Calculated properties

| crystal | space group | functional | remark | top zone-centre optical mode [cm^-1] |
|---|---|---|---|---|
| In4Mg5Pd4 | I4/m | PBEsol | without LO-TO splitting | 265 |
| CoPt4 | R-3m | PBEsol | without LO-TO splitting | 266 |
| Ag5CaLa4 | P4/mmm | PET-MAD-S 1.6 (machine-learned potential) | without LO-TO splitting | 157 |
| CrSeBr | Pmmn | r²SCAN+rVV10 | without LO-TO splitting | 303 |
| CoCu2Pt | I4/mmm | EAM (force field) | without LO-TO splitting | 274 |
| Ag2AuS2 | I4/mmm | MACE-MPA-0 (machine-learned potential) | without LO-TO splitting | 298 |
| RuZr5 | P4/mmm | PET-OMAD-S (machine-learned potential) | without LO-TO splitting | 209 |
| AuSb4Sn5 | I4/mmm | PET-OMAD-S (machine-learned potential) | without LO-TO splitting | 130 |
| AlHf2Ni2Sb | I-42d | PBEsol | without LO-TO splitting | 325 |
| Al4Pt2Ti | R-3m | PBEsol | without LO-TO splitting | 373 |
| NaBGeO4 | I-4 | PBEsol | without LO-TO splitting | 927 |
| FeNiTe | P-3m1 | r²SCAN+rVV10 | without LO-TO splitting | 257 |
| Cu2GaZr | P6_3/mmc | PET-OMat-S (machine-learned potential) | without LO-TO splitting | 220 |
| CoRh2W | Ama2 | PBEsol | without LO-TO splitting | 273 |
| C4HfMoTa2 | C2/m | PET-OMAD-S (machine-learned potential) | without LO-TO splitting | 718 |
| Th2Pd2In | P4/mbm | PBEsol | without LO-TO splitting | 164 |
| AsBiRh2 | P2_1/c | PET-OMat-S (machine-learned potential) | without LO-TO splitting | 250 |
| FePtTi2 | P4/mmm | PBEsol | without LO-TO splitting | 330 |
| BiNb5 | Cmmm | PBEsol | without LO-TO splitting | 230 |
| Y2HfP3 | I4/mmm | SevenNet-l3i5 (machine-learned potential) | without LO-TO splitting | 312 |
| AgBaS2ScSe | Cmcm | PBEsol | without LO-TO splitting | 302 |
| Al8Ti | I4/mmm | PBEsol | without LO-TO splitting | 296 |
| Ag7Cu3 | P4/mmm | PBEsol | without LO-TO splitting | 227 |
| CoPdY4 | C2/c | PBEsol | without LO-TO splitting | 187 |